At the MACE-MPA-0 (machine-learned potential) level, Nb2MoCN2 (P-6m2) shows a lowest optical phonon at the zone centre (negative if imaginary) of 104.7 cm⁻¹.
At the PBEsol level, IrNiGeSi (Pmc21) shows a lowest optical phonon at the zone centre (negative if imaginary) of 101.1 cm⁻¹.
According to r²SCAN, TiVC2 (P4/mmm) has a lowest optical phonon at the zone centre (negative if imaginary) of 281.0 cm⁻¹.
At the PBEsol level, In3PAsSb (P3m1) shows a lowest optical phonon at the zone centre (negative if imaginary) of 29.29 cm⁻¹.
According to PET-OMAD-S (machine-learned potential), TiNbCu4 (Amm2) has a lowest optical phonon at the zone centre (negative if imaginary) of 101.6 cm⁻¹.
At the PBE level, IrSnO4 (Cmmm) shows a lowest optical phonon at the zone centre (negative if imaginary) of 114.9 cm⁻¹.
At the MACE-MPA-0 (machine-learned potential) level, CoCuAl2 (Cmme) shows a lowest optical phonon at the zone centre (negative if imaginary) of 108.5 cm⁻¹.
At the PET-MAD-S 1.6 (machine-learned potential) level, Ta2W2TiC5 (I4/mmm) shows a lowest optical phonon at the zone centre (negative if imaginary) of 68.80 cm⁻¹.
At the LDA level, GeBiSbTe4 (R3m) shows a lowest optical phonon at the zone centre (negative if imaginary) of 38.07 cm⁻¹.
According to optB88-vdW, PtPb4 (Ccce) has a lowest optical phonon at the zone centre (negative if imaginary) of 27.85 cm⁻¹.
At the PET-OMat-S (machine-learned potential) level, CdMn3Te4 (P-3m1) (remark: not the ground state) shows a lowest optical phonon at the zone centre (negative if imaginary) of 40.49 cm⁻¹.
At the PBE level, HfGeN2O (Cc) shows a lowest optical phonon at the zone centre (negative if imaginary) of 99.72 cm⁻¹, a mean electronic relative permittivity of 4.123 and a long-wavelength refractive index (mean over directions) of 2.030.